First-principles data

We ran r²SCAN on double perovskite LiPr2IrO6 and found that its calculated density is 7.87 g/cc and its energy relative to competing phases is -34 meV atom⁻¹.
When MgTi2N (space group P6_3/mmc) is calculated with r²SCAN, the calculated density is 3.81 g/cc, the energy relative to competing phases is 72 meV atom⁻¹, the cohesive energy is 4.99 eV atom⁻¹ and the N(EF) is 0.55 per eV per atom.
When MnAlF5 (space group Cmcm) is calculated with r2SCAN+U, the calculated density is 3.48 g/cc and the energy relative to competing phases is 12 meV atom⁻¹. Experiment gives MnAlF5 (Ama2) a density of 3.52 g/cm³ (pycnometry).
When Ta3Mo2N2 (space group I4/mmm) is calculated with r²SCAN, the calculated density is 13.81 g/cc, the energy relative to competing phases is 88 meV atom⁻¹, the cohesive energy is 7.15 eV atom⁻¹ and the N(EF) is 0.40 per eV per atom.
When K2NiPdF6 (space group Fm-3m) is calculated with r²SCAN, the calculated density is 4.22 g/cc, the energy relative to competing phases is -8 meV atom⁻¹ and the cohesive energy is 3.95 eV atom⁻¹.
When ZnSiTe3 (space group C2/m) is calculated with r²SCAN, the calculated density is 4.45 g/cc, the energy relative to competing phases is 52 meV atom⁻¹ and the cohesive energy is 2.83 eV atom⁻¹.
We ran r2SCAN+rVV10 on CsCuHfS3 (space group Cmcm) and found that its calculated density is 5.61 g/cc, its energy relative to competing phases is -103 meV atom⁻¹ and its cohesive energy is 4.98 eV atom⁻¹.
We ran r²SCAN on Li2MnOS (space group Pmma) and found that its calculated density is 3.18 g/cc, its energy relative to competing phases is 12 meV atom⁻¹ and its cohesive energy is 4.09 eV atom⁻¹.
We ran PBEsol on ThTi2H6 (space group R3) and found that its calculated density is 7.04 g/cc and its N(EF) is 0.39 per eV per atom.
When ScMg2Si2 (space group P4/mmm) is calculated with r²SCAN, the calculated density is 2.62 g/cc, the cohesive energy is 3.60 eV atom⁻¹ and the N(EF) is 0.34 per eV per atom.
When Rb2PtAs2 (space group Cmcm) is calculated with PBE, the calculated density is 5.34 g/cc, the energy relative to competing phases is -133 meV atom⁻¹ and the cohesive energy is 3.10 eV atom⁻¹.
We ran r²SCAN on Ca3In2Te4 (space group P-3m1) and found that its calculated density is 4.87 g/cc and its cohesive energy is 3.59 eV atom⁻¹.
When LiSr4AsSe3 (space group P3m1) is calculated with r²SCAN, the calculated density is 4.32 g/cc, the energy relative to competing phases is 28 meV atom⁻¹ and the cohesive energy is 4.09 eV atom⁻¹.
When NbOCl2 (space group C2/m) is calculated with r2SCAN+rVV10, the calculated density is 3.73 g/cc, the energy relative to competing phases is -34 meV atom⁻¹ and the cohesive energy is 5.19 eV atom⁻¹.
When Sr2FeRhO6 (space group I4/m) is calculated with r²SCAN, the calculated density is 5.96 g/cc, the energy relative to competing phases is 17 meV atom⁻¹, the cohesive energy is 5.12 eV atom⁻¹ and the N(EF) is 0.38 per eV per atom.
When ScU2B3N3 (space group Cmcm) is calculated with r²SCAN, the calculated density is 9.85 g/cc, the cohesive energy is 6.62 eV atom⁻¹ and the N(EF) is 0.364 per eV per atom.
We ran r²SCAN on CsMnHfAsS2 (space group Cmcm) and found that its calculated density is 5.35 g/cc, its energy relative to competing phases is 44 meV atom⁻¹ and its cohesive energy is 4.48 eV atom⁻¹.
We ran r²SCAN on K2Li3FeS4 (space group C222) and found that its calculated density is 2.25 g/cc, its energy relative to competing phases is -16 meV atom⁻¹ and its cohesive energy is 3.62 eV atom⁻¹.
When MgRh3B (space group Pm-3m) is calculated with r²SCAN, the calculated density is 8.46 g/cc and the N(EF) is 0.634 per eV per atom.
When HgAuI3 (space group P21) (no spin) is calculated with r2SCAN+rVV10, the calculated density is 7.05 g/cc and the cohesive energy is 1.97 eV atom⁻¹.
When K3Fe2F8 (space group I4/mmm) is calculated with r²SCAN, the calculated density is 2.77 g/cc, the energy relative to competing phases is 127 meV atom⁻¹ and the cohesive energy is 4.16 eV atom⁻¹.
We ran r²SCAN on LuZnSi (space group P6_3/mmc) and found that its calculated density is 8.13 g/cc, its cohesive energy is 4.12 eV atom⁻¹ and its N(EF) is 0.25 per eV per atom.
When vanadium(IV) oxyfluoride (space group Fdd2) is calculated with r²SCAN, the calculated density is 2.63 g/cc and the cohesive energy is 5.28 eV atom⁻¹. Experimentally, VOF2 (phase not stated) has a density of 3.396 g/cm³ (293 K, pycnometry).
We ran PBE on cubic LaTiO3 (space group Pm-3m) and found that its calculated density is 6.31 g/cc, its energy relative to competing phases is 57 meV atom⁻¹, its cohesive energy is 6.95 eV atom⁻¹ and its N(EF) is 0.43 per eV per atom.